CeThO4 (P4/mmm, No. 123), temperature: 300 | Boltzmann equation in PBEsol | average lattice thermal conductivity at 300 K (PBEsol) 11.6 W m-1 K-1
Al2UO6 (P-31m, No. 162), temperature: 300 | Boltzmann equation in PBEsol | average lattice thermal conductivity at 300 K (PBEsol) 20.8 W m-1 K-1